Calculated properties

PET-OMat-S (machine-learned potential) gives Ge2SSe (I-42d) (remark: doubtful: it relaxed to a cell whose proportions differ from the given one's by over 8%) an atomic volume of 28.6 Å³ per atom.